{"formula": "YAg₂Si₂", "sg": "I4/mmm, tetragonal", "case": "neutral silicon-on-silver antisite defect, supercell size: 25 atoms, reference: pure elements", "xc": "GGA-PBEsol", "E_f [eV]": 1.2}
{"formula": "C40 TiSi₂", "sg": "P6₂22, hexagonal", "xc": "r²SCAN", "average DOS within approximately ±0.4 eV of the Fermi level [states/eV per atom]": 0.393}
{"formula": "W₂Au₁₀ZnPd₃", "sg": "Amm2, orthorhombic", "xc": "TM", "remark": "doubtful: it includes the strain energy of another functional's geometry", "formation energy per atom [eV atom⁻¹]": 0.2}
{"formula": "Ga₄SiGeTe₂", "sg": "I4̄, tetragonal", "xc": "PET-OMat-S+D3(BJ) (machine-learned potential)", "formation energy per atom [eV atom⁻¹]": -0.1}
{"formula": "Y₃Ge₂(100) slab", "sg": "P4/mbm, tetragonal", "case": "t_film = 7.5 Å", "xc": "GAM", "remark": "doubtful: it includes the strain energy of another functional's geometry", "surface energy [J/m²]": 1.3}
{"formula": "YPd₃Ga₄", "sg": "P4/mmm, tetragonal", "case": "silver on the palladium site (8-fold site), 16.7% Ag doping", "xc": "r²SCAN", "a-axis length [Å]": 4.114, "cell length c [Å]": 8.685, "average distance from the impurity site to the 8 nearest atoms [Å]": 2.629, "lattice volume change on a per-atom basis [%]": 1.507}
{"formula": "Pd₃CuO₆", "sg": "Cmmm, orthorhombic", "case": "neutral palladium vacancy defect (4-fold site), supercell size: 30 atoms, reference: pure elements", "xc": "GGA-PBEsol", "E_f [eV]": 3.4}
{"formula": "MgGaAlSe₃Te", "sg": "P1, triclinic", "case": "neutral gallium-on-tellurium antisite defect, 35-atom simulation cell", "xc": "WC", "remark": "doubtful", "theoretical largest eigenvalue gap in the neighborhood of the Fermi level [eV]": 0.516}
{"formula": "Au₄Si", "case": "(110)-oriented film, roughly 8 Å in thickness, outermost Au sites occupied by Ag", "xc": "r²SCAN", "E_vac − E_CBM [eV]": 3.7}
{"formula": "VMo3", "sg": "Fm-3m", "case": "(110) surface, 4.4 Å film", "xc": "r²SCAN", "surface energy [J/m²]": 3.0}
{"formula": "AcZn₂VN₄", "sg": "I4̄2m, tetragonal", "xc": "r²SCAN+SOC", "theoretical direct gap Eg,dir [eV]": 1.844}
{"formula": "ScFe₄P₂(001) slab", "sg": "P4₂/mnm, tetragonal", "case": "t_film = 8.8 Å", "xc": "HSE", "average DOS within approximately ±0.2 eV of the Fermi level [states/eV per atom]": 0.260, "spin polarization near the Fermi level [%]": -45.21, "largest local spin magnetic moment μ_spin [μ_B]": 2.979}
{"formula": "Sr₃Pt₄Ga₇", "sg": "P1̄, triclinic", "case": "neutral platinum vacancy defect (5-fold site), 28-atom simulation cell", "xc": "GGA-PBEsol", "average DOS within approximately ±0.4 eV of the Fermi level [states/eV per atom]": 0.439}
{"formula": "H₂InAsO₅", "sg": "P1̄, triclinic", "case": "tin on the arsenic site, 1/4 substitution", "xc": "r²SCAN+D3(BJ)", "total spin moment per cell [μ_B]": 1, "largest local spin magnetic moment μ_spin [μ_B]": 0.654}
{"formula": "Hf₂Nb₂CN₂", "sg": "Imm2, orthorhombic", "xc": "r²SCAN", "a-axis length [Å]": 4.480, "lattice parameter b [Å]": 4.484, "cell length c [Å]": 8.957, "mass density [g cm⁻³]": 10.76, "average nearest-neighbour interatomic distance [Å]": 2.176, "shortest interatomic distance d_min [Å]": 2.126}
{"formula": "ScHf2Cu9", "sg": "C2/m", "case": "Au substituting for Cu (site 3 of 3), 1 in 27", "xc": "GGA-PBEsol", "substitutional energy [eV]": -0.3}